DFT results

| crystal | system | method | remark | ΔE, separated reactants → adsorbed products [eV] |
|---|---|---|---|---|
| clean (111) surface of copper | reaction HfCp2Me2 → HfC11H13* + CH3* (HfCp2Me2 = bis(cyclopentadienyl)dimethylhafnium) at a full inhibitor layer of 3-hexyne (bound by hexyne → C6H9* + ½ H2; 2.7 per nm²), 1.48 nm² periodic slab model | rev-vdW-DF2//r2SCAN+rVV10 | not checked against measurements; a surface atom is drawn up, over an unknown barrier | 2.56 |